Calculated properties

NbC in #194, (10-12) surface plane by r2SCAN => surface energy σ 2.47 J/m²; vs observed: NbC (Fm-3m): mean surface energy = 2.35 J/m²
Co3Ru in #187, (0001) surface plane by r2SCAN => surface energy σ 2.23 J/m²
FeAu2RhO4 in #166, (0001) surface plane by r2SCAN+U (remark: may be polar) => surface energy σ 1.16 J/m²
Tl3SbS3 in #160, (11-23) surface plane by r2SCAN+rVV10 => surface energy σ 0.30 J/m²
Li5Ni4GaTi2O12 in #5, (11-3) surface plane by r2SCAN => surface energy σ 1.41 J/m²
rutile-type CuF2 in #136, (110) surface plane by r2SCAN => surface energy σ 0.25 J/m²
GeSe in #186, (20-21) surface plane by r2SCAN (remark: may be polar) => surface energy σ 0.30 J/m²
Tl4Al3Si3O12F in #218, (111) surface plane by r2SCAN => surface energy σ 1.02 J/m²
BeSnP2 in I-42d, (112) surface by r2SCAN (remark: may be polar) => surface energy σ 1.01 J/m²
C15 ZrCr2 in #227, (100) surface plane, spin polarisation off by PBEsol => surface energy σ 2.98 J/m²
Na2MgSiS4 in C2/c, (001) surface by r2SCAN+rVV10 => surface energy σ 0.34 J/m²
Li6Cd5SnSb4 in #82, (210) surface plane by r2SCAN => surface energy σ 0.46 J/m²